crystal & space group & system & method & remark & result \\
\hline
oxidation of the Si-Si bond in the silicon cluster model Si(OH)$_3$-SiH$_2$OH by H$_2$O$_2$ in aqueous solution & - & multistep oxidation in 1 M etchant with 3 extra explicit solvent waters & ωB97M-V/SMD//B3LYP-D4 & this method missed its lab check; the change with temperature is unreliable & Gibbs energy barrier at 80 °C (largest rise from the reactants or any minimum reached first) 107.7 kJ/mol; log10 of the Eyring rate per bond in s⁻¹ (80 °C, 1 mol/L of etchant) -3.1 \\
hydroxylated MgO(111) (13.1 bridging OH/nm²) after OH → F exchange at 1.1 sites per nm² & - & reaction OH(surface) + 1/2 F2(g) → F(surface) + 1/2 O2(g) + 1/2 H2(g), lateral cell area of 0.92 nm² & r2SCAN+rVV10 & not checked against measurements & mean reaction energy (from zero up to this coverage) -1.26 eV \\
argutite (GeO$_2$) & - & rhodium-for-germanium substitution, net magnetization 2 μB (q = +1), 1 μB (q = 0) & DD-r2SCAN & such values missed their lab check & vertical emission energy if radiative (electron capture at charge +1) 3.15 eV; vertical photoionization energy (electron release from charge 0) 4.59 eV; vertical emission energy if radiative (hole capture at charge 0) 0.41 eV; vertical photoionization energy (hole release from charge +1) 1.85 eV \\
(101) surface of α-cristobalite SiO$_2$ with a single-silanol density of 4.9 nm⁻² & - & N atom (in a molecule with no bond to the surface; bonded to 2 H and C; accepting an H bond from O, donating an H bond to O) of intact adsorbed tBuNH2, adsorbate coverage of 0.61 per nm² & r2SCAN ΔSCF on r2SCAN+rVV10 geometries & its lab check passed, but had no case like this & core-level N 1s binding energy (from the vacuum level of the adsorbate-free surface, calibrated to one measured line) 405.00 eV \\
a-InGaZnO$_4$ obtained at a quenching rate of 270 K ps⁻¹ & - & O atom (neighbours Ga at 1.78 Å (which has 4 O), Zn at 1.89 Å (4 O), Zn at 1.96 Å (6 O); 3.32 Å from the defect) at an O vacancy (charge +2; the missing O was bonded to 1 Ga and 2 Zn; nearest metals Ga at 2.0 Å, Ga at 3.0 Å, Zn at 3.0 Å, Zn at 3.0 Å and Ga at 3.1 Å), 1 eV smearing, energy calibration from the experimental ZnO peak position & r2SCAN with half a core hole & not checked against measurements; a learned potential made the glass; includes a lasting rearrangement of the glass & peak cross-section of the O K-edge absorption (1st of 3 peaks) 0.74 Mb; peak cross-section of the O K-edge absorption (2nd of 3 peaks) 1.37 Mb; peak cross-section of the O K-edge absorption (3rd of 3 peaks) 0.67 Mb \\
COOH(ads) on (CH$_3$)$_3$CN-precovered Mo(110) with a (CH$_3$)$_3$CN areal density of 1.7 × 10^14 cm⁻² & - & simulation cell of 1.75 nm² in the surface plane & optB88-vdW//rev-vdW-DF2 & the same calculation in rev-vdW-DF2 missed its lab check on clean surfaces & formation energy (against H2O(g), CH4(g) and H2(g)) 0.39 eV \\
CH$_3$CH(CH$_3$)OH(ads) → CH$_3$CH(CH$_3$)O(ads) + H(ads) on C54-TiSi$_2$(131) (Si/Ti termination, a < b < c) & - & - & RPBE//rev-vdW-DF2 & - & activation barrier from the adsorbed reactant 0.56 eV; energy of the transition state relative to the gas-phase reactant -0.21 eV \\
HfSiO$_4$ & I4$_1$/amd, tetragonal & complex formed by a fluorine-for-oxygen substitution and a boron-for-silicon substitution, charge -1, spin 1/2, about Cs symmetry, nucleus: O with 1 Si at 1.65 Å and 2 Hf at 2.10 to 2.11 Å, 2.66 Å from the atom with the most spin & DD-PBE0 on HSE06 geometries & this charge is never the stable one & isotropic ¹⁷O hyperfine coupling a -65.1 MHz; axial ¹⁷O hyperfine coupling b (A∥ = a + 2b) -7.28 MHz; quadrupole coupling eQVzz/h of ¹⁷O -2.43 MHz; net spin on the atom (in its Voronoi cell) 0.057 electrons \\
homogeneous gas-phase protolytic reaction between Ta(OH)$_3$I$_2$ and H$_2$O producing Ta(OH)$_4$I and HI & - & - & PBE0-D3(BJ)//ωB97X-D3(BJ) & the same calculation in ωB97M-V missed its lab check on activation energies & transition-state enthalpy at 298 K (relative to the separated reactants, singlet path, step 2 of 2) -25.4 kJ/mol \\
In-Ga-Zn oxide (amorphous, 3:2:1 metal atomic ratio) & - & O atom (bonded to 2 In and 1 Ga; 2.68 Å from the defect) at interstitial H (charge -1; as H on metal; nearest metals Zn at 1.8 Å, In at 1.9 Å, Ga at 2.6 Å, Ga at 3.0 Å and In at 3.0 Å) & r2SCAN meta-GGA & not checked against measurements; a learned potential made the glass; usually not the lowest form at this charge; without the cell's charged background, about 0.2 eV higher per unit of positive charge; with the core hole its sign may differ & initial-state O 1s binding-energy shift (relative to its element's mean in the defect-free film) -0.35 eV; initial-state O 1s binding-energy shift (relative to the same atom without the defect) 0.05 eV \\
amorphous Ga-Zn oxide (Ga:Zn = 1:5) & - & O atom (neighbours Zn at 1.80 Å (which has 3 O), Ga at 1.91 Å (4 O), Zn at 2.08 Å (4 O); 2.21 Å from the defect) at an O vacancy (charge +2; the missing O was bonded to 1 Ga and 3 Zn; nearest metals Ga at 2.0 Å, Zn at 2.1 Å, Zn at 2.6 Å, Zn at 2.7 Å and Ga at 3.2 Å) & LAK with a full core hole on r2SCAN geometries & such values missed their lab check; a learned potential made the glass & shift of the onset of the O K-edge absorption (relative to the same atom without the defect) -0.26 eV; shift of the centroid of the O K-edge absorption (relative to the same atom without the defect) 0.20 eV \\
Si vacancy near the SiO$_2$/Si(111) interface & - & 0.9 Å into the Si from interface 1, at a site bonded to 1 O + 3 Si & HSE06 hybrid DFT & one site in one model; includes a wider rearrangement of the stack; the carrier is trapped on other atoms nearby; its rebonding leaves an atom further out short of a bond; a broken-symmetry spin state; this method missed its lab check & transition level above valence band of Si (0/-1) 0.94 eV; transition level below conduction band of Si (0/-1) 0.18 eV; transition level above valence band of amorphous SiO2 (0/-1) 4.44 eV; transition level below conduction band of amorphous SiO2 (0/-1) 3.03 eV \\
single Si adatom on uncoated RuO$_2$(110) & - & - & RPBE & the same calculation in r2SCAN+rVV10 missed its lab check on barriers; the slab's magnetism may be an artefact & hopping diffusion barrier in the easiest direction 0.771 eV; hopping diffusion barrier in the second easiest direction 1.626 eV \\
bare Si$_{0.5}$Ge$_{0.5}$(100)-p(2×2) with asymmetric dimers & - & one impact of a neutral 5 eV H atom, at normal incidence, aim 0.1 Å from the highest Si, passing 0.10 Å from Si at depth 0.9 Å and 1.97 Å from Ge at depth 3.1 Å, slab at T = 0 K, depths relative to the highest host atom (positive below, negative above) & r2SCAN molecular dynamics & one trajectory, not a mean & distance from the projectile to its nearest atom (at 0.3 fs) 3.03 Å; distance from the projectile to its nearest atom (at 2.3 fs) 2.40 Å; distance from the projectile to its nearest atom (at 4.2 fs) 1.77 Å; distance from the projectile to its nearest atom (at 6 fs) 1.14 Å; distance from the projectile to its nearest atom (at 6.9 fs) 0.95 Å; distance from the projectile to its nearest atom (at 9.1 fs) 1.45 Å \\
amorphous InZnO_x (In/Zn = 5/1) & - & In atom (neighbours O at 2.11, 2.16, 2.19 and 2.24 Å; H at 1.78 Å; nearest metal In at 3.17 Å; 1.78 Å from the defect) at an O vacancy holding two H (charge +2; as one H on metal and a hydroxyl; the missing O was bonded to 3 In; nearest metals In at 2.0 Å, In at 2.3 Å, In at 2.7 Å, Zn at 2.8 Å and In at 3.5 Å) & r2SCAN meta-GGA & such values missed their lab check, which had only other elements; a learned potential made the glass & quadrupole coupling C_Q of ¹¹⁵In -279 MHz; field-gradient asymmetry η 0.42 \\
CuI & F$\bar{4}$3m, cubic & tensile loading in the [100] direction, uniaxial stress state & r2SCAN meta-GGA & past the first instability in r2SCAN & volume change (at 30% tensile strain) 9.2 %; volume change (at 32.5% tensile strain) 10.4 %; volume change (at 35% tensile strain) 11.8 %; volume change (at 37.5% tensile strain) 13.2 %; volume change (at 40% tensile strain) 14.6 %; volume change (at 42.5% tensile strain) 16.2 % \\
isolated slab with 6 metal-atom layers built from bulk ferroelectric Pca21 HfO$_2$ in the (100) orientation & - & polar c axis, coverage of 2 NH$_3$ per 25 Å² on each face & r2SCAN+rVV10 & not checked against measurements; it may have no barrier to the lower form; only metastable & polar displacement in the film's middle as a share of the bulk's (along the bulk's direction) 84 %; polar displacement of the cations relative to the anions in the film's middle (in-plane magnitude) 0.243 Å \\
Janus monolayer of SnS-type SnGeTe$_2$ with the GeTe half above and the SnTe half below & - & lowest-energy structure from a 2×2 supercell search, polar-phase lattice, space group P1 & r2SCAN+rVV10 & not checked against measurements; only roughly relaxed, and may have returned to the polar or another known form & energy relative to the polar form 20.00 meV per 4-atom cell; magnitude of the electrostatic potential step across it 0.30 V; thickness between its outer atomic planes 2.98 Å \\
dmap adsorbed on Al/Ni-terminated NiAl(110) precovered with 2.4 dmap per nm² & - & 1.64 nm² cell, dmap: 1-dimethylamino-2-propoxide & RPBE//rev-vdW-DF2 & the same calculation in rev-vdW-DF2 missed its lab check on clean surfaces; the layer rearranges into a higher form than its reference, and a lower one may exist; the layer has a lower arrangement that the search missed; the clean surface's cell may differ in width & change in adsorption energy from the clean surface (positive if weaker) 0.80 eV \\
fluorine substituting for oxygen in amorphous indium gallium oxide with In:Ga = 1:5 & - & site: O, original bonds: O–Ga 1.87 Å, O–Ga 1.91 Å, O–Ga 1.92 Å & r2SCAN meta-GGA & a learned potential made the glass; not checked against measurements; one site in one model; includes a lasting rearrangement of the glass & Fermi level, counted upwards from the conduction band minimum, at which the ion takes two electrons and parts into a neutral O vacancy and a distant ion (charge +1) 0.44 eV \\
ZrHfO$_4$ & Pc, monoclinic & complex formed by a scandium-for-hafnium substitution and a carbon-for-oxygen substitution, ordered alloy, lowest-energy configuration for each charge state & DD-r2SCAN & not checked against measurements & relaxation volume (charge -1, Fermi level at the valence band top) 7.0 Å³; relaxation volume (charge -1, Fermi level at the conduction band bottom) 4.9 Å³; slope of the formation energy with tensile biaxial strain in the (001) plane (charge -1, Fermi level at the valence band top) -70 meV/%; slope of the formation energy with tensile strain under uniaxial stress along [100] (charge -1, Fermi level at the valence band top) 90 meV/% \\
AB-type thermal ALD of Ir on the Ir(111) surface (A = Ir(hfac)(CO)$_2$, B = O$_2$) & - & doses: 10 Pa for 2 s then 100 Pa for 10 s, with 5 s purges, hfac: hexafluoroacetylacetonate & a mean-field microkinetic model on r2SCAN+rVV10//rev-vdW-DF2 (worse than guessing on published processes) & this model missed its lab check; the model has no sink for the precursor's carbon, so any that stays limits growth; self-limited growth & net Ir growth per cycle (300 °C) 2.3 atoms/nm²; net Ir growth per cycle (400 °C) 2.4 atoms/nm² \\
In-Ga-Zn oxide (amorphous, 3:1:1 metal atomic ratio) & - & Zn atom (bonded to 4 O at 1.89 to 2.05 Å), pristine structure from quench run 5 & LAK on r2SCAN geometries & such values missed their lab check; a learned potential made the glass & quadrupole coupling C_Q of ⁶⁷Zn 22.7 MHz \\
gas-phase ion-pair formation e⁻ + Fe(CO)4(NCMe) → Fe(CO)3(NCMe)⁻ (rearranged) + CO⁺ + e⁻ & - & NCMe: acetonitrile & B2GP-PLYP-D3(BJ)//ωB97X-D3(BJ) & not checked against measurements; the double hybrid and the other functionals disagree; spin-contaminated & thermochemical threshold energy at 0 K 15.74 eV \\
parallel bilayer of CdBr2 midway between AbC AbC and AbC BcA stacking & - & stacking listed bottom to top, anions in uppercase & HSE06-D3(BJ) on r2SCAN+rVV10 geometries & not checked against measurements; sensitive to the layer spacing, which this method didn't relax & energy relative to AbC AbC stacking 18.22 meV per unit cell \\
monoclinic ZrO$_2$(001) hydroxylated to 7.5 bridging OH/nm² & - & reaction O-Ti(OiPr)3* + H2O → O-Ti(OH)(OiPr)2* + iPrOH (co-reactant's ligand exchange; following O-H* + Ti(OiPr)4 → O-Ti(OiPr)3* + iPrOH; the grafted Ti is bonded to two O and one OH of the surface), periodic cell with a 1.07 nm² cross section & RPBE//r2SCAN+rVV10 & r2SCAN+rVV10 missed its lab check on barriers; a lower path may exist; the barrier may be largely the molecule's release from another site & activation barrier (from the adsorbed state) 1.51 eV; transition-state energy (relative to the separated reactants) 1.19 eV; reverse barrier (from the adsorbed products) 1.05 eV \\
θ-Al$_2$O$_3$ & C2/m, monoclinic & complex formed by a hydrogen interstitial and an oxygen vacancy defect, charge 0, spin 1/2, on the O site with 3 Al at a mean 1.79 Å, about Cs symmetry, nucleus: Al with 3 O at 1.76 to 1.80 Å and 1 H at 1.93 Å, with the most spin, mean of 2 alike & r2SCAN on HSE06 geometries & this charge is never the stable one & quadrupole coupling eQVzz/h of ²⁷Al 13.7 MHz; net spin on the atom (in its Voronoi cell) 0.243 electrons \\
transition state of the gas-phase abstraction Ir(EtCp)(CO)2 + O → Ir(cyclo[C(CHCH3)CHCHCHCH])(CO)2 + OH & - & on the triplet surface & ωB97X-D3(BJ) & - & C-H distance (breaking bond) 1.29 Å; C-H Mayer bond order (breaking bond) 0.54; O-H distance (forming bond) 1.22 Å; O-H Mayer bond order (forming bond) 0.46 \\
SiO$_2$ on 4H-SiC(0001) and (000-1) & - & C atom (bonded to 1 C at 1.52 Å and 3 Si at 1.97 to 1.98 Å; 1.6 Å from the defect's centre; 5.9 Å into the 4H-SiC from the interface at the C face (000-1) of 4H-SiC) at a Si vacancy (charge +2; 6.4 Å into the 4H-SiC from the interface at the C face (000-1) of 4H-SiC) in a stack & PBEsol ΔSCF on HSE06 geometries & atoms' shifts narrowly missed their lab check; one small model of the interface; atoms move off their sites & core-level C 1s binding-energy shift (relative to the mean line inside the 4H-SiC without the defect) 1.67 eV; initial-state part of the C 1s shift (relative to the mean line inside the 4H-SiC without the defect) 1.87 eV; final-state (screening) part of the C 1s shift (relative to the mean line inside the 4H-SiC without the defect) -0.20 eV \\
wurtzite AlN & - & complex formed by a zirconium-for-aluminum substitution and a scandium-for-aluminum substitution, charge -1, spin 1, about Cs symmetry, nucleus: Al with 4 N at 1.87 to 1.88 Å, 2.89 Å from the atom with the most spin, mean of 2 alike & HSE06 hybrid DFT & the isotropic part lacks core polarization & principal ²⁷Al hyperfine value (smallest in size) 2.27 MHz; principal ²⁷Al hyperfine value (middle in size) 2.94 MHz; principal ²⁷Al hyperfine value (largest in size) 4.97 MHz \\
a single Ta adatom on Rh(111) under 3% of biaxial tension & - & - & RPBE & the same calculation in r2SCAN+rVV10 missed its lab check on metal adatoms & adsorption energy from the free atom (negative if bound) -7.522 eV \\
beta-Ga$_2$O$_3$ & C2/m, monoclinic & complex formed by a zirconium-for-gallium substitution and a nitrogen-for-oxygen substitution, charge 0, on the O site with 4 Ga at 1.87 to 2.07 Å and the Ga site with 6 O at 1.94 to 2.07 Å, atom: N with 3 Ga at 1.86 to 2.00 Å and 1 Zr at 2.11 Å, part of the defect & PBEsol ΔSCF on r2SCAN geometries & such values missed their lab check & core-level N 1s binding-energy shift (relative to N on O's site at charge -1) 0.35 eV \\